{"compound": "the insertion of Si(NH2)(SiH3) into H3Si-F", "method": "CCSD(T) (Psi4, basis: cc-pV(T+d)Z)", "reaction energy [kJ/mol]": -159.58}
{"compound": "oxygen on a monolayer of Ni on Co on Ni(111) at -4.5% strain", "method": "the mean of r2SCAN and BEEF-vdW", "O adsorption energy at 1/4 ML [eV]": -1.91, "O adsorption energy from 1/4 to 1/2 ML [eV]": -0.68, "energy of swapping the top two layers under oxygen [eV/atom]": -0.10}
{"compound": "Si0.5Ge0.5 contacted by amorphous Ti0.50(Si,Ge)0.50 (sample 2) with P in place of Ge at site 1 of plane 2 (neighboring atoms: 2 Ge, 2 Si)", "method": "HSE06 with spin–orbit coupling", "segregation energy from the bulk [eV]": -0.64, "shift of the electron barrier [eV]": -0.089}
{"compound": "oxygen migration along the Si⁰–Si³⁺–O pathway in model E of the interface between (111) silicon and SiO2 (entry 33, with Si–Si distance 2.43 Å and Si–O–Si angle 131°)", "method": "HSE06 (VASP, on relaxed structures, arrangements: 3)", "formation energy relative to the atom in crystalline Si [eV]": -2.00}